rev-vdW-DF2 gives the reaction Ru(acac)* + H* → Ru* + Hacac* on Ru(0001) (Hacac: acetylacetone (enol), acac: acetylacetonate) a Ru-C distance in the transition state (breaking bond) of 3.02 Å, a O-H distance in the transition state (forming bond) of 1.30 Å, a magnitude of the transition state's imaginary frequency (rigid slab) of 1215 cm-1, a net Bader charge on the adsorbate in the transition state of -0.43 e and a zero-point correction to the forward barrier of -0.14 eV.